## silicon-doped tetragonal-phase ZrO2 (P42/nmc), doping level 6.25% of cation sites, lattice-matched to the polar phase's (111) plane under -3% biaxial strain, own minimum-energy orientation, cation disorder from a single Zr30Si2O64 SQS
r2SCAN results
remark: the same calculation in r2SCAN+rVV10 missed its lab check; the tetragonal cell is distorted, and is tetragonal only on average
energy relative to the antipolar Pbca film: -96.8 meV per formula unit

## CNC(CH3)NCHO(ads) → CNC(CH3)NCO(ads) + H(ads) on the Ir(111) surface
RPBE//rev-vdW-DF2 results
activation barrier from the adsorbed reactant: 0.66 eV

## melt-quenched amorphous InGaZnO4 (quench rate 270 K/ps), O atom (bonded to 2 In, 1 Ga and 1 Zn; to 1 In, 1 Ga and 1 Zn without the defect; 2.70 Å from the defect) at interstitial H (charge -1; as H on metal; nearest metals In at 1.8 Å, In at 1.9 Å, In at 2.6 Å, Zn at 3.2 Å and In at 3.6 Å)
LAK on r2SCAN geometries results
remark: such values missed their lab check; a learned potential made the glass; usually not the lowest form at this charge; the sign means little, as η is near 1
quadrupole coupling C_Q of ¹⁷O: 1.72 MHz

## polar orthorhombic (Pca2_1) ZrO2, Gd on 3.12% of cation sites, Sc on 3.12% of cation sites, compensating O vacancies on 1.56% of O sites, σ = 0, Zr30GdScO63 SQS (one configuration), homogeneous P reversal through Pbcm, O anions traversing the metal planes
r2SCAN+rVV10 results
remark: not checked against measurements
switching barrier: 131.8 meV per formula unit
energy of the reversed state relative to the start, with the dopants left in place: 2.8 meV per formula unit
spontaneous polarization (half the charge switched along c): 66.2 μC/cm²

## 5-atom Pt cluster on hydroxylated α-Al2O3(0001), with 15.3 bridging OH per nm², most stable configuration found, no reaction with the surface
PBEsol results
remark: the same calculation in r2SCAN+rVV10 missed its lab check; the program warned about an electronic state
binding energy per atom against free atoms (positive if bound): 4.03 eV

## perovskite-type SrTiO3 in which calcium replaces 7 of the strontium atoms in 8 formula units, one quasi-random cell, stress-free, space group Pm, pseudocubic axes a ≤ b ≤ c, single domain at 0 K and fixed strain
LDA results
remark: the same calculation in r2SCAN+rVV10 missed its lab check; functionals disagree on how polar it is; the cell is polar, so this may be a frozen ferroelectric's response; omits the quantum motion that keeps real SrTiO3 non-polar
permittivity between fields of ±1 MV/cm (along b): 162
polarization induced by 1 MV/cm (along b, in the stiffer sense): 13.73 μC/cm²
energy density stored at 1 MV/cm (along b, in the stiffer sense): 5.58 J/cm³
polarization induced by 1 MV/cm (along b, in the softer sense): 14.85 μC/cm²
energy density stored at 1 MV/cm (along b, in the softer sense): 6.07 J/cm³

## NH decomposition (NH* → H* + N*) over Ru(0001) already covered by 5.9 NH per nm², 1.02 nm² of surface per periodic cell
harmonic transition-state theory on RPBE//rev-vdW-DF2 results
log10 of the forward rate constant in s⁻¹ (200 °C): 0.6
log10 of the forward rate constant in s⁻¹ (300 °C): 2.8
log10 of the forward rate constant in s⁻¹ (400 °C): 4.4
log10 of the backward rate constant in s⁻¹ (300 °C, per site at unit coverages): 0.9

## amorphous SiO2 with 4.1 OH/nm², (cyclopentadienyl)tris(dimethylamido)hafnium adsorbed on a full inhibitor layer of bis(dimethylamino)dimethylsilane (bound by SiMe2(NMe2)2 + H* → SiC4H12N* + C2H7N; 2.1 per nm²), cell footprint 1.45 nm²
r2SCAN+rVV10 results
remark: not checked against measurements; one patch of a glass that a learned potential made; the slab has a lower form
molecular adsorption energy (negative if bound): -0.79 eV

## β-Si3N4(0001) (surface groups per nm²: 6.0 Si-H, 6.0 NH), reaction BuSH → SBu* + H* (by S-H scission, opening one of the surface's Si-N bonds; BuSH = butanethiol), cell footprint 1.50 nm², gas pressure set to 10 Pa
transition-state theory on HSE06-D3(BJ)//r2SCAN+rVV10 results
remark: r2SCAN+rVV10 missed its lab check on sticking probabilities; a lower path may exist; the product can fall back, so it assumes a further step that takes 1 s; with estimated vibrations
log10 of the net rate per site in s⁻¹, ignoring competing reactions (150 °C): -18.9
log10 of the net rate per site in s⁻¹, ignoring competing reactions (250 °C): -18.0
log10 of the net rate per site in s⁻¹, ignoring competing reactions (350 °C): -17.3
log10 of the net rate per site in s⁻¹, ignoring competing reactions (450 °C): -16.8

## antipolar orthorhombic (Pbca) ZrO2 with Ga on 6.25% of the cation sites and F on 3.12% of the anion sites, stress-free, one quasi-random Zr30Ga2O62F2 cell
r2SCAN+rVV10 results
effective coordination number of F: 2.4
mean bond length of F: 2.185 Å

## wurtzite AlN in P63mc, interstitial Zn, neutral
HSE06 results
distance from Zn to Al (the 2nd to 3rd nearest Al): 2.34 Å
stretching force constant between Zn and Al (the 2nd to 3rd nearest Al): 8.0 eV/Å²
distance from Zn to Al (the 4th to 5th nearest Al): 2.49 Å
stretching force constant between Zn and Al (the 4th to 5th nearest Al): 4.3 eV/Å²

## dissociation of adsorbed C2H2 into 2 adsorbed CH on Rh(111) at an O precoverage of 11.9 nm⁻², 1.01 nm² of surface per periodic cell
optB88-vdW//rev-vdW-DF2 results
remark: the same calculation in rev-vdW-DF2 missed its lab check on clean surfaces' barriers; the layer rearranges into a higher form than its reference, and a lower one may exist
activation barrier from the adsorbed reactant: 1.60 eV
reverse activation barrier from the separately adsorbed products: 1.51 eV